First-principles data

Crystal	Symmetry	Case	Method	Remark	E_surf [J/m^2]
CrB-type manganese monoboride	-	(0 0 1)-oriented surface, d_slab = 13.2 Å	PET-OMat-S (machine-learned potential)	-	3.1
MnP-type IrSi	Pnma	(110) surface, 5.6 Å film	HSE06 hybrid DFT	doubtful: it includes the strain energy of another functional's geometry	2.4
Ca2PtAu	Amm2	(010) surface, 3.9 Å film	PET-OMat-S (machine-learned potential)	-	0.7
TiNb	P4/mmm	(110) surface, 7.2 Å film	DFT (PBEsol)	-	2.2
Y₆Rh₅Cu	Cmmm	(0 1 0)-oriented surface, d_slab = 14.3 Å	DFT-LDA	doubtful: it includes the strain energy of another functional's geometry	1.6
MgTi₂Nb	P4/mmm	(1 1 0)-oriented surface, d_slab = 4.7 Å	optB88-vdW	doubtful: it includes the strain energy of another functional's geometry	1.6
Ga₂GeSe	I4̄2d	(1 1 0)-oriented surface, d_slab = 8.1 Å	r2SCAN meta-GGA	-	0.6
IrPd3	I4/mmm	(100) surface, 7.8 Å film	DFT-LDA	doubtful: it includes the strain energy of another functional's geometry	2.4
AlBAs2	R3m	(11-20) surface, 9.2 Å film	optB88-vdW	doubtful: it includes the strain energy of another functional's geometry	0.7
TaMo	P4mm	(1 1 0)-oriented surface, d_slab = 4.5 Å	r2SCAN meta-GGA	-	2.9
VIr8Ni2	C2/m	(100) surface, 13.0 Å film	HSE06 hybrid DFT	doubtful: it includes the strain energy of another functional's geometry	2.8
TiPtAuCu	I4̄m2	(1 0 0)-oriented surface, d_slab = 7.8 Å	r2SCAN meta-GGA	-	1.9
TmNiSb	F4̄3m	(1 1 0)-oriented surface, d_slab = 4.4 Å	DFT (PBEsol)	-	1.1
ordered Cd₀.₂Zn₀.₈S₀.₈Se₀.₂	I4̄m2	(1 0 0)-oriented surface, d_slab = 3.9 Å	r2SCAN+D4	-	0.5
KNaCdSnS₄	I4̄	(1 0 0)-oriented surface, d_slab = 13.9 Å	DFT (PBEsol)	-	0.3
Sc4RhCu2Ga	R-3m	(10-10) surface, 4.0 Å film	r2SCAN+D3(BJ)	-	1.8
La₆CO₅	C2/m	(0 1 0)-oriented surface, d_slab = 16.4 Å	HSE06 hybrid DFT	doubtful: it includes the strain energy of another functional's geometry	1.0
Fe₂Al	I4₁/amd	(1 1 0)-oriented surface, d_slab = 5.0 Å	MEAM (force field)	-	2.0
AgAlO₂ (silver aluminium oxide)	Pna2₁	(1 0 0)-oriented surface, d_slab = 13.4 Å	r2SCAN+D3(BJ)-ATM	-	1.4
Mn2FePdNi2	P4mm	(110) surface, 7.7 Å film	BEEF-vdW	doubtful: it includes the strain energy of another functional's geometry	1.7
AgInSn	R3m	(112̄0)-oriented surface, d_slab = 5.0 Å	HSE12s	doubtful: it includes the strain energy of another functional's geometry	0.4
Ta₂WAl	P4/mmm	(1 1 0)-oriented surface, d_slab = 9.4 Å	r2SCAN meta-GGA	-	2.4
ZrRhAs	F4̄3m	(1 1 0)-oriented surface, d_slab = 10.7 Å	r2SCAN meta-GGA	-	1.8
Ti2Nb2CN3	P4mm	(110) surface, 4.3 Å film	N12	doubtful: it includes the strain energy of another functional's geometry	1.5
In2S3	R-3c	(11-20) surface, 9.9 Å film	DFT-LDA	doubtful: it includes the strain energy of another functional's geometry	0.7
ordered In₀.₆Ga₀.₄Te	I4/mmm	(1 1 0)-oriented surface, d_slab = 12.1 Å	HSE06 hybrid DFT	doubtful: it includes the strain energy of another functional's geometry	0.2
TiPdAl	P6₃/mmc	(101̄0)-oriented surface, d_slab = 15.4 Å	MACE-MPA-0 (machine-learned potential)	-	1.8
SrRu₂SiP	I4mm	(1 0 0)-oriented surface, d_slab = 8.2 Å	BEEF-vdW	doubtful: it includes the strain energy of another functional's geometry	1.7
Ta₈Sn	I4/mmm	(1 1 0)-oriented surface, d_slab = 6.9 Å	r2SCAN+SOC	-	3.1
VCr	Imma	(0 0 1)-oriented surface, d_slab = 8.3 Å	MACE-MPA-0 (machine-learned potential)	-	2.7
LaRu₂B₂	Fddd	(0 1 0)-oriented surface, d_slab = 4.5 Å	r2SCAN meta-GGA	-	1.8
HfTa5Mo4	P4/mmm	(101) surface, 6.3 Å film	HSE06 hybrid DFT	doubtful: it includes the strain energy of another functional's geometry	3.1